formula  symmetry  system  method  remark  substitution energy [eV]
Cu2B2S3Se  C2  substitutional phosphorus on the sulfur site (site 2 of 2), 1/12 substitution  DFT (r2SCAN)  -  1.0
dizirconium silicide (Zr2Si)  I4/mcm  substitutional lanthanum on the zirconium site, 1/16 substitution  vdW-DF3-opt2  doubtful: it includes the strain energy of another functional's geometry  1.6
Al2C  P6_3/mmc  substitutional lead on the aluminum site, 1/36 substitution  hybrid DFT (HSE06)  -  3.3
WNbSe3Te  P3m1  substitutional bromine on the tellurium site (site 2 of 2), 1/6 substitution  OFR2  doubtful: it includes the strain energy of another functional's geometry  0.0
Mg3Nb6O11  P-3m1  As substituting for Mg (4-fold site), 1 in 6  DFT (r2SCAN)  -  6.7
MoNb2Zr3N6  P3m1  substitutional tantalum on the niobium site (site 2 of 2), 1/8 substitution  DFT (r2SCAN)  -  0.1
SnSrK2Cl6  R3  substitutional barium on the potassium site (site 2 of 2), 1/6 substitution  DFT (PBEsol)  -  -0.3
Zn4CuCa2Ge3  C222  substitutional gallium on the germanium site (4-fold site), 1/9 substitution  DFT (r2SCAN)  -  -0.1
Ta2Se  P4/nmm  substitutional boron on the selenium site, 1/8 substitution  rVV10  -  1.2
WNbTa2S8  Pmm2  substitutional bromine on the sulfur site (site 4 of 4), 1/32 substitution  r2SCAN+D3(BJ)  -  -0.1
AlScLa2O6  P2_1/c  substitutional calcium on the scandium site, 1/4 substitution  PET-OMat-S (machine-learned potential)  -  3.5
rock-salt ScS  Fm-3m  Ni substituting for Sc, 1 in 16  DFT (r2SCAN)  doubtful  1.8
Cd7HgSe7Te  P3m1  Ga substituting for Cd (site 1 of 7), 1 in 21  DFT (PBEsol)  -  0.6
MgCu4Bi  F-43m  Mn substituting for Cu, 1 in 16  DFT (r2SCAN)  doubtful  0.1
GaY8Se4S3  R-3m  substitutional iodine on the selenium site (site 2 of 2), 1/8 substitution  hybrid DFT (HSE06)  -  2.4
Cu2Ag2O3  Fddd  substitutional phosphorus on the oxygen site (next to 4 Cu), 1/12 substitution  DFT (PBEsol)  -  1.4
AlPt5Mg4  P4/mmm  substitutional zinc on the aluminum site, 1/4 substitution  BEEF-vdW  doubtful: it includes the strain energy of another functional's geometry  1.0
La2OS2  Ibam  substitutional arsenic on the oxygen site, 1/6 substitution  DFT (r2SCAN)  -  7.3
CaSnO3  Pnma  S substituting for O (next to 2 Ca and 2 Sn), 1 in 24  r2SCAN+D3(BJ)  -  3.8
LaRhSb2  C2/m  Pd substituting for Rh, 1 in 8  DFT (r2SCAN)  doubtful: the cells may differ in a second way, such as a distortion that only some of them made, so their differences needn't come from the stated change  -0.2
AlZr6Te2  P31m  substitutional selenium on the tellurium site, 1/6 substitution  MACE-MPA-0 (machine-learned potential)  -  -0.4
chalcopyrite copper indium telluride  -  substitutional rhodium on the copper site, 1/8 substitution  PET-OMat-S+D3(BJ) (machine-learned potential)  -  0.8
Co5Pd3  I4/mmm  Ni substituting for Co (next to 8 Co and 4 Pd), 1 in 20  DFT (r2SCAN)  doubtful: it includes the strain energy of another functional's geometry  0.0
RhLaP  I4_1md  substitutional chlorine on the phosphorus site, 1/10 substitution  hybrid DFT (HSE06)  doubtful: it includes the strain energy of another functional's geometry  0.8